Computed values

With r²SCAN, we obtain for C2NbTi2 (C2/m, no. 12) an enthalpy of formation of -0.79 eV/atom.
Calculations on Al16AsBGe6O40 (Pm, no. 6) (without spin polarization) with r²SCAN yield an enthalpy of formation of -2.73 eV/atom.
With r²SCAN, we obtain for ReSi (P213) an enthalpy of formation of -0.29 eV/atom. When it is measured, the formation enthalpy is -52.718 kJ/mol.
With revTPSS, we obtain for TaW (Cmmm, no. 65) an enthalpy of formation of -0.06 eV/atom.
Calculations on O6PtSrTe (P312, no. 149) with r2SCANh yield an enthalpy of formation of -1.56 eV/atom.
With r²SCAN, we obtain for Al4C5Hf2 (R-3m, no. 166) an enthalpy of formation of -0.54 eV/atom.
With r2SCAN+rVV10, we obtain for GePdSb (P21/c, no. 14) an enthalpy of formation of -0.29 eV/atom.
With r2SCAN+rVV10, we obtain for F6K3NO3Si (P63/mmc, no. 194) an enthalpy of formation of -2.63 eV/atom.
Calculations on hexagonal Na3Sb with r2SCAN+rVV10 yield an enthalpy of formation of -0.56 eV/atom. Measurements on Na3Sb (P63/mmc) find a formation enthalpy of -200 kJ/mol.
With optB86b-vdW, we obtain for ordered Sn0.5Ge0.5Se (Pmc21, no. 26) an enthalpy of formation of -0.35 eV/atom.
Calculations on CaNiO8Pd3 (R-3m, no. 166) with r2SCAN+U yield an enthalpy of formation of -1.16 eV/atom.
Calculations on Nd2Mn3CuGe4 (P-4m2) with r²SCAN yield an enthalpy of formation of -0.60 eV/atom.
Calculations on O9S2Sb2 (P41212, no. 92) with r2SCAN+rVV10 yield an enthalpy of formation of -1.45 eV/atom.
Calculations on GeHf (Pnma, no. 62) with r²SCAN yield an enthalpy of formation of -0.69 eV/atom.
With r²SCAN, we obtain for KSr2BiF8 (I4/mmm) an enthalpy of formation of -3.52 eV/atom.
Calculations on Mg5Rh3 (I4/mmm, no. 139) with r2SCAN+rVV10 yield an enthalpy of formation of -0.39 eV/atom.
Calculations on α-CoO6V2 with r²SCAN yield an enthalpy of formation of -2.24 eV/atom.
With r²SCAN, we obtain for PtTiZn2 (Fm-3m, no. 225) (without spin polarization) an enthalpy of formation of -0.52 eV/atom.
With r²SCAN, we obtain for alpha-CrO4Sr2 (I4/mmm, no. 139) an enthalpy of formation of -2.81 eV/atom.
With r²SCAN, we obtain for MgTa11Si24 (C2) an enthalpy of formation of -0.38 eV/atom.
Calculations on ScCoGa4 (Cmcm) with r²SCAN yield an enthalpy of formation of -0.40 eV/atom.
With r²SCAN, we obtain for AgIn2I3 (Pnma) an enthalpy of formation of -0.45 eV/atom.
With r²SCAN, we obtain for GdO2Sc (R-3m, no. 166) an enthalpy of formation of -3.09 eV/atom.
Calculations on S4SnY6 (Cmcm, no. 63) with r²SCAN yield an enthalpy of formation of -1.85 eV/atom.